{"compound": "orthorhombic Ba2S5ScY", "space_group": "Cmc21", "method": "r²SCAN+rVV10", "cell volume per atom [A^3/atom]": 26}
{"compound": "rhombohedral CaGaNi2", "space_group": "R-3m", "method": "DFT-r2SCAN", "cell volume per atom [A^3/atom]": 15}